When the vacancy-nitrogen pair (V_{Al}–N_{O}) in alpha-Al2O3 in R-3c (charge -3, C1 symmetry) is calculated with HSE06 at r²SCAN's lattice, the average distance between the defect N atom and 3 neighboring Al atoms is 1.851 angstrom.